Calculated properties

According to DD-r2SCAN, a lanthanum atom occupying a zirconium lattice site (La$_{Zr}$) in monoclinic zirconium dioxide (P2$_{1}$/c, No. 14) (net spin 3 μB at charge +2 and 2 μB at charge +1) (remark: the same atoms are lower as another defect; the host itself traps this carrier about as well) has a (+1/+2) thermodynamic transition level above the valence band edge of 0.73 eV and a (+1/+2) thermodynamic transition level below the conduction band edge of 5.28 eV.
According to HSE06 on r2SCAN geometries, Sn-doped MgZnO$_{2}$ (Pmc2₁), 12.5% Sn_Zn, 2.6×10²¹ cm⁻³ (ordered alloy, periodic array of neutral dopants, at the undoped r2SCAN lattice, no spin-orbit coupling) (remark: not checked against measurements; the host is distorted throughout the cell; the conduction band edge is ill-defined) has a change in energy on doping of the lowest level arising from the conduction band edge splitting of -2.397 eV, a spectral weight of the lowest level of the split conduction band edge of 41 %, a change in energy on doping of the second-lowest level arising from the conduction band edge splitting of 1.052 eV and a CB-edge spectral weight in the 2nd-lowest split level of 53 %.
At the hybrid DFT (HSE06) level, the vacancy–hafnium complex (Va$_{Al}$–Hf$_{Al}$) in theta-aluminum oxide (C2/m, No. 12) (charge 0, spin 1, on the Al site with 4 O at a mean 1.77 Å and the Al site with 4 O at a mean 1.77 Å, about Cs symmetry, nucleus: Al with 4 O at 1.75 to 1.79 Å, 3.19 Å from the atom with the most spin, mean of 2 alike) (remark: the ground state is unsure; the isotropic part lacks core polarization) shows a smallest-magnitude principal value of the ²⁷Al hyperfine tensor of -1.14 MHz, an intermediate-magnitude principal component of A(²⁷Al) of -2.00 MHz and a largest-magnitude principal value of the ²⁷Al hyperfine tensor of -2.14 MHz.
At the G0W0@ωB97X-D3(BJ)//ωB97X-D3(BJ) level, gaseous SeMe(NEt2) (name: (diethylamido)(methyl)selenium) shows an ionization energy of occupied level 7, counted from the highest, degenerate levels grouped of 13.1 eV, an ionization energy of occupied level 8, counted from the highest, degenerate levels grouped of 14.0 eV, an ionization energy of occupied level 9, counted from the highest, degenerate levels grouped of 14.5 eV, an ionization energy of occupied level 10, counted from the highest, degenerate levels grouped of 14.6 eV, an ionization energy of occupied level 11, counted from the highest, degenerate levels grouped of 15.3 eV and an ionization energy of occupied level 12, counted from the highest, degenerate levels grouped of 16.0 eV.